According to r²SCAN+U, Mn7(PO4)6 (P-1) has a calculated band gap Eg of 0.54 eV.

According to r2SCAN meta-GGA, TaBO4 (I41/amd) has a calculated band gap Eg of 4.04 eV.

According to HSE06 hybrid DFT, Si₂SeS (P2₁/m) has a calculated band gap Eg of 0.00 eV.

At the HSE06 hybrid DFT level, In2GeTe4 (I-4) shows a calculated band gap Eg of 1.06 eV.

At the HSE06 hybrid DFT level, Se₂I₂ (Aea2) shows a calculated band gap Eg of 1.79 eV.

At the r²SCAN+U level, fluorite-type RaF₂ shows a calculated band gap Eg of 6.61 eV.

At the r2SCAN meta-GGA level, TaSc₃N₄ (Cmmm) shows a calculated band gap Eg of 0.00 eV.

According to HSE06 hybrid DFT, CdMg₄Se₅ (R3m) has a calculated band gap Eg of 2.64 eV.

According to HSE06 hybrid DFT, RuGd₃O₇ (Cmc2₁) has a calculated band gap Eg of 2.32 eV.

According to r2SCAN meta-GGA, CuAsS (Pbcn) has a calculated band gap Eg of 0.33 eV.

At the HSE06 hybrid DFT level, pyrochlore Sn₂Nd₂O₇ (remark: 4f levels left out) shows a calculated band gap Eg of 4.44 eV. As measured, Sn2Nd2O7 (Fd-3m) has a band gap of 3.5 eV (pyrochlore).

According to HSE06+D3, SrB₂Se₄ (I422) has a calculated band gap Eg of 2.45 eV.

According to G0W0 with spin-orbit coupling, Y₂SeS₂ (Pnma) has a calculated band gap Eg of 1.74 eV.

According to GW (G0W0 from HSE06), Na2Sn2O3 (I213) has a calculated band gap Eg of 1.12 eV.

According to HSE06 hybrid DFT, CdAg₂SiSe₄ (I4̄2m) has a calculated band gap Eg of 1.40 eV.

At the DD-r²SCANH with spin-orbit coupling level, SrZrO3 (Pnma) shows a calculated band gap Eg of 6.34 eV.

At the r2SCAN meta-GGA level, TiNiTeO₆ (P4₂nm) shows a calculated band gap Eg of 1.97 eV.

At the HSE06 hybrid DFT level, PaMn₃O₆ (P1) shows a calculated band gap Eg of 2.65 eV.

At the r2SCAN meta-GGA level, antiperovskite Na₃OCl shows a calculated band gap Eg of 2.74 eV.

According to HSE06 hybrid DFT, MoY₆O₁₂ (R3̄) has a calculated band gap Eg of 3.65 eV.

At the HSE06 hybrid DFT level, hexagonal YGaO3 (P63cm) shows a calculated band gap Eg of 4.74 eV.

According to HSE06 hybrid DFT, TaLi₅O₅ (C2/m) has a calculated band gap Eg of 5.40 eV.

According to HSE06 hybrid DFT, In₂Te (P3̄m1) has a calculated band gap Eg of 0.00 eV.

According to evGW0, wolframite-type TaScO₄ (P2/c) has a calculated band gap Eg of 6.66 eV.